DFT results

Within r²SCAN, monoclinic Y$_{2}$Zr$_{3}$Ir$_{2}$ [C2/m] is found to have a real permittivity ε′ at 633 nm of -0.03 and a dielectric loss factor ε″ at 633 nm wavelength of 19.
tetragonal SrMg$_{2}$Ag$_{4}$ [I4/mmm] was studied in r²SCAN (remark: metallic, and in good metals electrons carry most of the heat), where its carrier thermal conductivity at 300 K according to the Wiedemann–Franz law equals 67 W m⁻¹ K⁻¹, its B/G ratio equals 2.60, its longitudinal speed of sound equals 3.70 km/s, its transverse sound velocity equals 1.87 km/s, its average speed of sound equals 2.09 km/s, its Debye temperature equals 225 K and its lower limit of lattice thermal conductivity equals 0.54 W m⁻¹ K⁻¹.
triclinic C$_{32}$H$_{26}$O$_{8}$ [P-1] was studied in r2SCAN+rVV10, where its electron effective mass m* equals 3.70 m₀.
orthorhombic Mn$_{6}$OF$_{11}$ [Amm2] was studied in r2SCAN+U, where its Mn–O nearest-neighbor distance equals 1.97 angstrom and its Mn–F nearest-neighbor distance equals 2.07 angstrom.
Hf2Cu2Sn [Cmmm] was studied in r²SCAN (remark: metallic, and in good metals electrons carry most of the heat), where its B/G ratio equals 2.36, its longitudinal speed of sound equals 4.20 km/s, its transverse sound velocity equals 2.18 km/s, its average speed of sound equals 2.44 km/s, its Debye temperature equals 280 K and its lower limit of lattice thermal conductivity equals 0.71 W m⁻¹ K⁻¹.
Within r²SCAN, Y3MgRh4 [R-3m] is found to have an average Bader volume per Y atom of 14.1 Å³, an average Bader volume per Mg atom of 6.0 Å³ and an average Bader volume per Rh atom of 25.3 Å³.
CsCu2Br3 [Cmcm] was studied in r2SCAN+rVV10, where its average Bader volume per Cs atom equals 37.5 Å³, its average Bader volume per Cu atom equals 14.0 Å³ and its average Bader volume per Br atom equals 33.9 Å³.
Within r2SCAN+U, orthorhombic TiNbO$_{4}$ [Cmmm] is found to have a Ti–O nearest-neighbor distance of 1.99 angstrom and a Nb–O nearest-neighbor distance of 2.00 angstrom.
Within r²SCAN, orthorhombic Ti$_{6}$VSn [Amm2] is found to have a net magnetization of 0.098 T and a spin polarisation at the Fermi level of 34 %.
CoCrO3 [R-3] was studied in HSE06, where its computed E$_{gap}$ equals 3.8 eV.
Within r²SCAN, ReCoB [Pnma] (remark: metallic, and in good metals electrons carry most of the heat) is found to have a B/G ratio of 2.52, a longitudinal speed of sound of 6.28 km/s, a transverse sound velocity of 3.20 km/s, an average speed of sound of 3.59 km/s, a Debye temperature of 499 K and a lower limit of lattice thermal conductivity of 1.5 W m⁻¹ K⁻¹.
Within r2SCAN+rVV10 shifted to the HSE06 gap, cubic ordered Mg$_{0.25}$Cd$_{0.75}$S [P-43m] is found to have a refractive index n (λ → ∞) of 2.20, a high-frequency dielectric constant of 4.86, an optical constant n at 589 nm of 2.32, a photon energy at which the direct absorption coefficient reaches 1 μm⁻¹ of 2.71 eV, a computed absorption onset relative to the band gap of 0.02 eV and a photon energy at which the direct absorption coefficient reaches 10 μm⁻¹ of 3.82 eV.